DFT results

compound	case	functional	remark	result
reaction Ir(hfac)(CO)* → Ir(hfac)* + CO* on Ir(100)	hfac: hexafluoroacetylacetonate	harmonic transition-state theory on RPBE//rev-vdW-DF2	a bond is so stretched that an adsorbate may be little more than its pieces; the barrier may be far too high, as the path may not begin at the reactant's lowest pose	decadic logarithm of the forward rate coefficient in s⁻¹ at 200 °C 8.1; decadic logarithm of the forward rate coefficient in s⁻¹ at 300 °C 8.9; decadic logarithm of the forward rate coefficient in s⁻¹ at 400 °C 9.4
reaction HI* → H* + I* on Rh(111) precovered with 1.9 (EtCp) per nm²	1.57 nm² cell	harmonic transition-state theory on optB88-vdW//rev-vdW-DF2	the same calculation in rev-vdW-DF2 missed its lab check on clean surfaces' barriers; the saddle is mainly another motion than the bond's breaking	decadic logarithm of the forward rate coefficient in s⁻¹ at 200 °C 11.9; decadic logarithm of the forward rate coefficient in s⁻¹ at 300 °C 12.1; decadic logarithm of the forward rate coefficient in s⁻¹ at 400 °C 12.2; log10(k_rev/s⁻¹) at 300 °C, per site at unit coverages -4.6
elementary step CH3CH(CH3)OH* → CH3CH(CH2)OH* + H* on Mo(110) precovered with 2.3 cyclopentadienyl groups per nm²	1.75 nm² cell	harmonic transition-state theory on optB88-vdW//rev-vdW-DF2	the same calculation in rev-vdW-DF2 missed its lab check on clean surfaces' barriers; may be too fast, as any rise to the separated fragments isn't counted	decadic logarithm of the forward rate coefficient in s⁻¹ at 200 °C 5.7; decadic logarithm of the forward rate coefficient in s⁻¹ at 300 °C 6.9; decadic logarithm of the forward rate coefficient in s⁻¹ at 400 °C 7.8
MoF2* + H* → MoF* + HF* on Si-terminated Mo5Si3(110)	-	harmonic transition-state theory on optB88-vdW//rev-vdW-DF2	the same calculation in rev-vdW-DF2 missed its lab check on barriers; the saddle is only one stage's, and another may be higher; DFT didn't follow the whole path	log10 k_fwd (s⁻¹ per site, unit coverages) at 200 °C 0.6; log10 k_fwd (s⁻¹ per site, unit coverages) at 300 °C 2.9; log10 k_fwd (s⁻¹ per site, unit coverages) at 400 °C 4.4; log10(k_rev/s⁻¹) at 300 °C, per site at unit coverages 10.8
the reaction HCOOH* → HCO* + OH* on Ru(0001) precovered with 4.9 C2H5 per nm²	1.02 nm² cell	harmonic transition-state theory on rev-vdW-DF2	this method missed its lab check on clean surfaces' barriers; the layer has a lower arrangement that the search missed; the search may have missed a lower arrangement of the layer	decadic logarithm of the forward rate coefficient in s⁻¹ at 200 °C 9.1; decadic logarithm of the forward rate coefficient in s⁻¹ at 300 °C 9.6; decadic logarithm of the forward rate coefficient in s⁻¹ at 400 °C 10.0; log10(k_rev/s⁻¹) at 300 °C, per site at unit coverages 6.9
the reaction MoCl5* + SiCl3* → MoCl4* + SiCl4* on Mo/Si-terminated tetragonal MoSi2(110)	-	harmonic transition-state theory on r²SCAN+rVV10//rev-vdW-DF2	the same calculation in rev-vdW-DF2 missed its lab check on barriers	log10 k_fwd (s⁻¹ per site, unit coverages) at 200 °C 4.8; log10 k_fwd (s⁻¹ per site, unit coverages) at 300 °C 6.2; log10 k_fwd (s⁻¹ per site, unit coverages) at 400 °C 7.3; log10(k_rev/s⁻¹) at 300 °C, per site at unit coverages 4.9
reaction Cu(Cp)* → Cu(cyclo[CCHCHCHCH])* + H* on Cu(111)	-	harmonic transition-state theory on optB88-vdW//rev-vdW-DF2	the same calculation in rev-vdW-DF2 missed its lab check on barriers	decadic logarithm of the forward rate coefficient in s⁻¹ at 200 °C -3.2; decadic logarithm of the forward rate coefficient in s⁻¹ at 300 °C -0.4; decadic logarithm of the forward rate coefficient in s⁻¹ at 400 °C 1.6
the reaction Al(CH3CH(CH2)CH3)2(CH2CHCH2)* → Al(CH3CH(CH2)CH3)2* + CH2CHCH2* on Al-terminated Ni2Al3(10-11)	-	harmonic transition-state theory on optB88-vdW//rev-vdW-DF2	the same calculation in rev-vdW-DF2 missed its lab check on barriers	decadic logarithm of the forward rate coefficient in s⁻¹ at 200 °C 12.4; decadic logarithm of the forward rate coefficient in s⁻¹ at 300 °C 12.5; decadic logarithm of the forward rate coefficient in s⁻¹ at 400 °C 12.6; log10(k_rev/s⁻¹) at 300 °C, per site at unit coverages 7.6; log10 of the probability of reaction per surface impingement from the gas at 300 °C 0.0
reaction Ni(iPr-amd)2* → Ni(CH3CH(CH3)NC(CH2)NCH(CH3)CH3)(iPr-amd)* + H* on Ni/Si-terminated NiSi(111) precovered with 3.9 I per nm²	1.54 nm² cell, iPr-amd: N,N'-diisopropylacetamidinate	harmonic transition-state theory on r²SCAN+rVV10//rev-vdW-DF2	the same calculation in rev-vdW-DF2 missed its lab check on clean surfaces' barriers; the barrier may be too high, as the path starts above the reactants' lowest state; may be too fast, as any rise to the separated fragments isn't counted	decadic logarithm of the forward rate coefficient in s⁻¹ at 200 °C -4.8; decadic logarithm of the forward rate coefficient in s⁻¹ at 300 °C -1.8; decadic logarithm of the forward rate coefficient in s⁻¹ at 400 °C 0.4; log10(sr) at 300 °C, with sr the reactive sticking coefficient without blocking by the layer -7.9